S substituting for Si at the (011) twin boundary in C54 TiSi2, 3.53 solute atoms per nm², with a the shortest axis and c the longest by r²SCAN (remark: the solute's site lies off the boundary plane) -> minimum S–Ti separation 2.46 Å, minimum S–Si separation 2.58 Å, S solute Bader net charge -1.14 e, normal expansion relative to the clean grain boundary 0.00 Å